Computed values

| Compound | Space group | Theory | Electric field gradient Vzz at Au [×10²¹ V/m²] | Electric field gradient asymmetry η at the gold nucleus | Magnitude of the Au quadrupole coupling constant [MHz] | Maximum gold nuclear quadrupole resonance (NQR) frequency [MHz] |
|---|---|---|---|---|---|---|
| La₂AuS₄ | P2₁/c, monoclinic | DFT (r2SCAN) | -34.9 | 0.93 | 461 | 262 |